DFT results

TiAlNb5Ru7 in Amm2, +3% uniaxial strain along [010], other dimensions held by PET-OMAD-S (machine-learned potential) -> energy relative to the unstrained structure 13.66 meV per atom, σ (uniaxial, tension positive) 9.409 GPa
MgSeO4 in Cmcm, +3% biaxial strain in the (001) plane by PET-MAD-S 1.6 (machine-learned potential) -> energy relative to the unstrained structure 12.95 meV per atom, mean in-plane stress σ∥ (positive = tensile) 5.508 GPa